Simulation summary

Crystal & Space group & Functional & Calculated energy gap [eV] \\
\hline
ordered Si$_{1.75}$Ge$_{1.25}$P$_{4}$ & P1 & WC & 0.57 \\
YTaGe & P4/nmm & HSE06 hybrid DFT & 0.00 \\